compound & symmetry & case & theory & result \\
\hline
BaAu$_{2}$Ga$_{2}$ & I4/mmm, #139 & +0.75% [001] uniaxial strain & rSCAN & DOS within ~0.2 eV of E$_{F}$ 0.530 states/eV per atom \\
Y$_{3}$TaN$_{4}$ & Cmmm, #65 & cell parameters taken from Sc$_{3}$TaN$_{4}$ & DFT-r2SCAN & DOS within ~0.2 eV of E$_{F}$ 0.181 states/eV per atom \\
dinickel boride (Ni$_{2}$B) & I4/mcm, #140 & 8 GPa & r²SCAN-L & DOS within ~0.2 eV of E$_{F}$ 0.604 states/eV per atom \\
IrAu2 & I4/mmm & - & r²SCAN+SOC & DOS within ~0.2 eV of E$_{F}$ 0.692 states/eV per atom; max. atomic spin moment m$_{s}$ 0.545 μ_B; maximum on-site orbital magnetic moment (absolute value) 0.132 μ_B \\
Ta$_{3}$Ni & Pm$\bar{3}$n, #223 & - & DFT-PBEsol & DOS within ~0.2 eV of E$_{F}$ 0.987 states/eV per atom; G$_{VRH}$ 102.8 GPa; aggregate Young's modulus Y (VRH) 266.5 GPa; C11 437.2 GPa; C12 108.8 GPa; C44 74.38 GPa \\
CaCuO$_{2}$ & P4/mmm, #123 & +2% [100] uniaxial strain & MS-PBEl & DOS within ~0.2 eV of E$_{F}$ 0.177 states/eV per atom; average electron speed at the Fermi level 6.783 10⁵ m/s; elastic strain energy 2.786 meV atom⁻¹; axial stress under uniaxial loading (tensile positive) 4.070 GPa \\
ZrCuSn & P6$_{3}$mc, #186 & - & DFT-HSE06 & DOS within ~0.2 eV of E$_{F}$ 0.376 states/eV per atom \\
CaAu$_{2}$Si & R$\bar{3}$m, #166 & - & DFT-r2SCAN & DOS within ~0.2 eV of E$_{F}$ 0.356 states/eV per atom; average electron speed at the Fermi level 8.800 10⁵ m/s; directionally averaged bare plasma frequency 6.459 eV; intraband plasma energy for polarisation parallel to the basal plane 7.692 eV; c-axis Drude plasma frequency 2.607 eV; direction-averaged ρλ 11.71 10⁻¹⁶ Ω m² \\
W$_{2}$Nb & Cmcm, #63 & biaxial ε$_{∥}$ = -2.4%, (100) plane & DFT-PBEsol & DOS within ~0.2 eV of E$_{F}$ 0.420 states/eV per atom; elastic strain energy 30.64 meV atom⁻¹; avg. in-plane stress (+ = tension) -12.79 GPa \\
Zn$_{2}$Sn$_{2}$AsBiSb$_{2}$ & C2, #5 & - & optPBE-vdW & DOS within ~0.2 eV of E$_{F}$ 0.051 states/eV per atom \\
ordered In$_{0.5}$Ga$_{0.5}$As$_{0.5}$Sb$_{0.5}$ & P3m1, #156 & - & SCAN+rVV10 & DOS within ~0.2 eV of E$_{F}$ 0.087 states/eV per atom \\
In$_{4}$Co & I4/mmm, #139 & - & HSE12s & DOS within ~0.2 eV of E$_{F}$ 0.418 states/eV per atom \\
In$_{3}$Au$_{4}$Zn & P4/mmm, #123 & cell parameters taken from Mg$_{3}$Au$_{4}$Zn & PBEsol+D3(BJ) & DOS within ~0.2 eV of E$_{F}$ 0.318 states/eV per atom \\
C15 TiCo2 & Fd-3m & - & DFT-r2SCAN & DOS within ~0.2 eV of E$_{F}$ 1.339 states/eV per atom \\
NbZn$_{2}$Ga & P4/mmm, #123 & -1.5% [100] uniaxial strain & LAK & DOS within ~0.2 eV of E$_{F}$ 0.190 states/eV per atom; average electron speed at the Fermi level 8.175 10⁵ m/s \\
Ag$_{2}$CuAsTe$_{4}$ & I$\bar{4}$, #82 & - & TM & DOS within ~0.2 eV of E$_{F}$ 0.252 states/eV per atom \\